Calculated properties

Formula & Space group & Case & Method & Calculated band-gap energy [eV] \\
\hline
Cu$_{2}$HfLa & P4/mmm & keeping the LaHfRh$_{2}$ lattice & HSE06 & 0.0 \\